Simulation summary

Compound  Symmetry  System  Method  Remark  Result
MgHfZrAg  P4mm  -  MACE-MPA-0 (machine-learned potential)  -  formation energy from the elements -0.1 eV per atom
Hf₃Zr₃CN₃  P1  Sn incorporated on the Zr sublattice (Sn_Zr) (next to 2 C and 4 N), on 1 of 9 sublattice sites  r²SCAN  -  DOS near EF (about ±0.4 eV) 0.447 states/eV per atom
V₃Pd₂  I4/mmm  neutral missing Pd atom (Va_Pd), simulation box of 25 atoms  AM05  -  DOS near EF (about ±0.4 eV) 0.962 states/eV per atom
SrMg₂Ti₂O₇  Imm2  neutral native Sr interstitial (Srᵢ), simulation box of 24 atoms  SOGGA  doubtful: the moment doesn't fit the electron count, so bands are partly filled on this k-mesh  net spin magnetic moment per cell 0.505 μB; maximum site-projected spin moment 0.128 μB
Ti₅In(010) surface  Amm2  4.4 Å thick layer  LDA  -  DOS near EF (about ±0.2 eV) 1.722 states/eV per atom
Sr₆IrRh  Amm2  neutral missing Sr atom (v_Sr) (site 3 of 4), simulation box of 24 atoms  PBEsol  -  DOS near EF (about ±0.4 eV) 0.597 states/eV per atom
PdSi3P2  P1  Ge substituting for Si (site 6 of 6), 1 in 18  TM  doubtful: the cell isn't fully relaxed  ΔE_sub 0.3 eV
Ag5Cu  Amm2  -  PET-OMAD-S (machine-learned potential)  -  formation energy from the elements 0.1 eV per atom
La₄Ge₃  I-43d  neutral missing Ge atom (v_Ge), simulation box of 28 atoms  PBEsol  doubtful  DOS near EF (about ±0.4 eV) 0.763 states/eV per atom
Ta2W3S10  Cm  sheet, 2 layers  r2SCAN-L  -  DOS near EF (about ±0.2 eV) 0.321 states/eV per atom
Nb₃CN₂  R32  neutral N-on-C antisite (N_C), simulation box of 48 atoms  r²SCAN  -  average outward relaxation of the first-neighbor shell around the defect 0.010 Å; largest atomic shift in the host crystal 0.018 Å
Hf₃Fe₂Ni  P4/mmm  Pt incorporated on the Ni sublattice (Pt_Ni), on 1 of 4 sublattice sites  r²SCAN  -  ΔE_sub -1.2 eV